Computed values

We ran harmonic transition-state theory on rev-vdW-DF2 on the elementary step CH3CH(ad) → CH3(ad) + CH(ad) on ε-TaN(10-11) terminated by N atoms (remark: this method missed its lab check on barriers) and found that its lg(k_fwd/s⁻¹) at 200 °C is 7.2, its lg(k_fwd/s⁻¹) at 300 °C is 8.2, its lg(k_fwd/s⁻¹) at 400 °C is 9.0 and its base-10 logarithm of the per-site reverse rate constant in s⁻¹ at 300 °C and unit coverages is 1.4.

We ran optB88-vdW//rev-vdW-DF2 on the bond scission of adsorbed CH3CH(CH3)CH2C(CH3)CH3 that gives CH3CH(CH3)CHC(CH3)CH3* and H* on ruthenium (10-11) (remark: the same calculation in rev-vdW-DF2 missed its lab check) and found that its intrinsic activation energy of the surface step, from the adsorbed reactant is 0.14 eV.

We ran r²SCAN+rVV10 on an unsupported 6-cation-layer Hf0.5Zr0.5O2 (001) slab cleaved from the monoclinic P21/c phase (Hf/Zr alternating plane by plane, after adsorption of 2 H2O per side per 27 Å² cell) (remark: not checked against measurements; sensitive to the arrangement of H; the k-mesh can miss a band edge) and found that its electron affinity χ referenced to the bulk CBM on the side with the higher vacuum level is 2.14 eV and its electron affinity E_vac − EC (bulk EC, lower of the two faces' vacuum levels) is 1.89 eV.

We ran r²SCAN+rVV10//rev-vdW-DF2 on chlorine transfer from adsorbed MoO2Cl to the Si-terminated (10-11) surface of hexagonal MoSi2 to form adsorbed MoO2 (remark: this method puts whole depositions too far uphill) and found that its reaction energy at infinite separation of the adsorbed species is -0.07 eV.

When a vacancy of O in theta-Al2O3 (C2/m) (charge -1, spin 1/2, on the O site with 3 Al at a mean 1.79 Å, about Cs symmetry, nucleus: O with 3 Al at 1.75 to 1.90 Å, 1.9 Å from the atom with the most spin, mean of 2 alike) is calculated with HSE06, the integrated p spin density inside the atomic PAW sphere is 0.015 electrons.

We ran r²SCAN on a Ga atom (bonded to 5 O; 2.34 Å from the defect) at interstitial H (charge +1; as a hydroxyl; nearest metals Ga at 2.3 Å, In at 2.6 Å, Ga at 2.6 Å, Zn at 2.7 Å and Ga at 2.9 Å) in amorphous InGaZnO4 (remark: not checked against measurements; a learned potential made the glass; without the cell's charged background, about 0.2 eV higher per unit of positive charge; with the core hole its sign may differ) and found that its initial-state gallium 1s core-electron binding energy minus its mean value in the film without defects is 0.13 eV and its initial-state Ga 1s core-level binding energy shift relative to the same atom in the defect-free structure is 0.35 eV.

When B on Ga's site next to F on N's site in wurtzite GaN (P63mc) (charge +2, Cs symmetry, local vibrational mode: the highest of 9) is calculated with r²SCAN, the harm. freq. is 934 1/cm and the ω_harm (defect B: ¹¹B → ¹⁰B) is 965 1/cm.

When Al0.75Sc0.25N (wurtzite), Ca content 4.17% and Hf content 4.17% of cation sites (cell and ions relaxed to zero stress, one Al32Sc12Hf2Ca2N48 SQS cell, single ferroelectric domain) is calculated with HSE06 (remark: not checked against measurements), the e33 piezoelectric coefficient is 2.31 C/m2, the e31 piezoelectric coefficient is -0.70 C/m2, the e15 piezoelectric coefficient is -0.29 C/m2 and the effective piezoelectric stress coefficient e31,f of a clamped film is -2.03 C/m2.

We ran r²SCAN+rVV10 on tetragonal (P42/nmc) ZrO2 with Y on 6.25% of the cation sites and compensating vacancies on 1.56% of the O sites (stress-free, one quasi-random Zr30Y2O63 cell) and found that its direction-averaged optical permittivity is 5.04.

We ran rev-vdW-DF2//r²SCAN+rVV10 on the reaction [C4H12NSi]* + Ru(dmbd)(CO)3 → [C4H12NSi]Ru(dmbd)(CO)2* + CO (Ru(dmbd)(CO)3 = tricarbonyl(2,3-dimethylbutadiene)ruthenium) at a full inhibitor layer of bis(dimethylamino)dimethylsilane (bound by SiMe2(NMe2)2 + H* → SiC4H12N* + C2H7N; 2.1 per nm²), less one molecule per cell, on amorphous SiO2 with 4.1 OH per nm² (1.45 nm² cell) (remark: not checked against measurements; a higher saddle may lie on the way; an unconfirmed saddle; one patch of a glass that a learned potential made; the reference layer relaxed to a lower form; the slab has a lower form) and found that its TS energy relative to separated reactants is 1.29 eV and its barrier height measured from the adsorbed state is 1.83 eV.

When the gas-phase dissociation TaCl5(NHMe2)⁺ (in loosely held pieces) → TaCl4(NHMe2) + Cl⁺ is calculated with ωB97M-V//ωB97X-D3(BJ) (remark: not checked against measurements), the dissociation energy D_0 is 7.52 eV.

We ran PBE0-D3(BJ)//ωB97X-D3(BJ) on the CrF3⁺ + F + 2e⁻ channel in electron ionization of gaseous CrF4 (remark: not checked against measurements) and found that its thermodynamic threshold (T = 0 K) is 15.08 eV.

We ran RPBE on the H(i)–H(i) center in 2H-MoS2 (P6_3/mmc) (2H polytype, at the measured lattice, charge 0, Ci symmetry, local vibrational mode: the highest of 4, mainly a stretch of H-H) and found that its harm. freq. is 4032 1/cm.

We ran r²SCAN+rVV10 on a Si dangling bond (backed by three Si, a centre of the Pb family) near the interface of Si2N2O/Si(001) (0.8 Å into the Si from interface 1, total charge 0, reaction: Si-H + H2O → Si-OH + H2) (remark: one path at one site in one model; the bonds that change differ from those named; not checked against measurements) and found that its energy of the reaction's starting structure, taking the isolated uncharged passivated site plus H2O in vacuum as zero is -0.23 eV, its ΔETS relative to a lone neutral passivated DB and H2O gas is 1.81 eV and its energy of the final configuration relative to an isolated uncharged passivated centre and one H2O molecule in vacuum is -0.47 eV.

When an O atom (bonded to 3 Ga at 1.81 to 1.99 Å) in glassy Ga2O3 (pristine, quenched model 3) is calculated with r²SCAN (remark: such values missed their lab check; a learned potential made the glass), the oxygen-17 quadrupolar coupling C_Q is 6.64 MHz and the EFG asymmetry parameter η is 0.49.

We ran ωB97M-V//ωB97X-D3(BJ) on the YCl(NCO)⁺ + Cl + 2e⁻ channel in electron ionization of gaseous YCl2(NCO) (remark: not checked against measurements) and found that its thermodynamic threshold (T = 0 K) is 11.78 eV.

We ran rev-vdW-DF2 on Ni(dmap)2 adsorbed on Ni-terminated δ-Ni2Si(100) (axes b < a < c) (dmap: 1-dimethylamino-2-propoxide) and found that its shortest Ni-Ni bond length at the adsorbate/surface interface is 2.73 angstrom, its nearest surface Ni distance from adsorbate O is 1.95 angstrom, its d_C–C of the adsorbed species is 1.52 angstrom, its maximum Ni–O bond distance in the adsorbate is 1.87 angstrom, its C–O bond length in the adsorbate is 1.44 angstrom and its Ni–N bond length in the adsorbate is 2.09 angstrom.

We ran r²SCAN+rVV10 on a free-standing (101) film of 2 cation layers cut from rutile (P42/mnm) TiO2 (bare) (remark: not checked against measurements) and found that its surface stress f along the 4.58 Å cell axis (f > 0 for tension) is 0.01 N/m, its surface stress perpendicular to the 4.58 Å cell edge (tensile positive) is 0.03 N/m and its absolute shear surface stress along the 4.58 Å lattice vector is 0.02 N/m.

When the Ge(N) defect in wurtzite AlN (total magnetic moment 1 μB for q = 0 and 0 μB for q = -1) is calculated with HISS, the total mass-weighted distortion ΔQ (0/-1) is 1.53 amu^½ Å and the maximum displacement of any atom between the q = 0 and q = -1 geometries is 0.12 angstrom.

We ran HISS on amorphous In2O3 containing an H_i defect (independent structural model 4 with 180 atoms) (remark: a learned potential made the glass; the activation energy is too high, to judge by measurements) and found that its effective long-range hopping barrier with the deepest site as energy zero, charge +1 is 1.49 eV.

We ran r²SCAN ΔSCF on r²SCAN+rVV10 geometries on an N atom (bonded to 2 C and Hf; one of 2 alike) of intact adsorbed Hf(NMe2)4 on pristine NiAl(110) (areal coverage of 1.08 per square nanometer) (remark: not checked against measurements; the hole is probably overscreened in this small cell) and found that its N 1s core-level shift (CLS) referenced to N with 2 C and one Hf as neighbors in the free Hf(NMe2)4 molecule, with the adsorbate-free substrate's work function added is -0.02 eV and its final-state (screening) part of the N 1s shift (relative to N bonded to 2 C and Hf in gaseous Hf(NMe2)4, after adding the adsorbate-free surface's work function) is -1.57 eV.

We ran HSE06 (relaxed in HSE06) on an O-O dimer formed by self-trapped holes (peroxide, defect charge +2) in an amorphous oxide with cation ratio In:Ga:Zn = 3:1:1 (on atoms at most a few Å from an O site at the VB maximum, starting bond distances to Zn/Zn/In = 1.88/1.97/2.09 Å) (remark: a learned potential made the glass; not checked against measurements, and a related check on crystals missed; one site in one model) and found that its effective U of the defect is -0.37 eV.

When normal Al-O bond near the interface of a-ZrO2 on a-Al2O3 (1.0 Å into the amorphous Al2O3 from interface 1, total charge 0, reaction: among the atoms of Al-O + HF, a step that breaks Zr-F, Zr-F, O-Al, O-H and Al-O and forms O-H, Al-F and Al-F) is calculated with HISS (remark: one path at one site in one model; an end point may not be fully relaxed; not checked against measurements), the ΔE = E_final − E_initial is -0.27 eV.

We ran HSE06 on wurtzite Al0.83Sc0.17N with In on 4.17% of the cation sites (stress-free, one quasi-random Al38Sc8In2N48 cell) (remark: not checked against measurements) and found that its unit-cell dimension a is 3.195 angstrom and its c-axis length is 5.040 angstrom.

We ran DD-PBE0 on nitrogen substituting for oxygen in amorphous indium gallium zinc oxide (In:Ga:Zn = 1:2:1) (at an O position whose bonds measured 1.84 and 1.87 Å to Ga and 2.33 Å to Zn before the defect was introduced) (remark: a learned potential made the glass; not checked against measurements, and a related check on crystals missed; one site in one model) and found that its O vacancy filling energy relative to ½N2 (q = 0 empty, q = -1 filled, EF at the CBM, negative if exothermic) is -0.04 eV and its O vacancy filling energy relative to ½N2 (q = +2 empty, q = -1 filled, EF at the CBM, negative if exothermic) is -1.07 eV.

We ran rev-vdW-DF2 on r²SCAN+rVV10 geometries on the reaction Si-Si + H2 → Si-H + H-Si of one molecule with one Si-Si bond in a-SiC:H (42 at.% H, Si40C44H60) (average of 3 typical bonds) (remark: barely checked against measurements; the glass is a bond-switching model; probably about 0.2 eV too low, to judge by coupled cluster on molecules; at some sites a higher saddle may lie on the way; at some sites the search may have missed a lower form) and found that its ΔE‡ (relative to the separated gas molecule and glass) is 2.95 eV.

When the reaction N-H* + RuCpEt(CO)2 → N-Ru(C5H5)(CO)2* + C2H6 (RuCpEt(CO)2 = dicarbonyl(cyclopentadienyl)(ethyl)ruthenium) on amorphous Si3N4 with 4.3 NH2 and 4.3 NH per 100 Å² of surface (1.16 nm² supercell) is calculated with HSE06-D3(BJ)//r²SCAN+rVV10 (remark: not checked against measurements; its edge-sharing tetrahedra may be unusually reactive; one patch of a glass that a learned potential made; the slab has a lower form), the reaction energy before product desorption, relative to the separated reactants is 0.46 eV, the energy of the separated products relative to the separated reactants is 0.86 eV, the reaction energy from the separated reactants to the separated products, with the surface annealed is 0.45 eV and the E_des of the gaseous product is 0.39 eV.

When a free-standing ZrO2 slab (parent phase: polar orthorhombic Pca21, orientation: (111), cation layers: 8) (in-plane variable-cell relaxation, area A taken as cut, bare surfaces, polar axis ∥ [001]) is calculated with one-shot HSE06 on r²SCAN+rVV10 orbitals and geometries (remark: not checked against measurements), the parent-crystal ΔE vs. bulk monoclinic (P21/c) is 62.4 meV per cation.

We ran r²SCAN on interstitial H near the interface of Si0.75Ge0.25 on Si(001) with the Si0.75Ge0.25 coherently strained (1.3 Å deep in Si0.75Ge0.25 from interface 1, bonded to 2 Si in the +1 charge state and to 1 Si in the -1 state) (remark: one site in one model; shallow levels aren't counted; its depth differs with its charge) and found that its most stable defect charge state with the Fermi energy at the valence-band maximum of Si0.75Ge0.25 is 1 e and its thermodynamically stable charge state at EF = E_CBM in Si0.75Ge0.25 is -1 e.

We ran PBEsol on the H(P) defect in zincblende InP (F-43m) (q = +2, with off-site relaxation of the hydrogen atom) and found that its on-site IFC of H (softest axis) is 1.1 eV/Å², its on-site IFC of H (intermediate axis) is 1.5 eV/Å² and its H self-force constant along the stiffest principal axis is 2.5 eV/Å².

We ran PBEsol on substitutional Ge (Mo site) at the 1/2⟨111⟩ dislocation of edge character in Mo (Im-3m) (dislocation with b = 1/2⟨111⟩ lying along ⟨112⟩ in the (110) slip plane, defect–image distance 7.7 Å along the line) (remark: the same calculation in r2SCAN missed its lab check in other metals) and found that its segregation energy to the dislocation, sign chosen so that positive means attraction is 0.88 eV.

We ran r²SCAN-D4//ωB97X-D3(BJ) on gaseous Ta(OMe)5 (name: pentamethoxotantalum) (remark: not checked against measurements; the ion is at best metastable) and found that its adiabatic EA is -0.38 eV and its first VDE of the corresponding monoanion is 0.40 eV.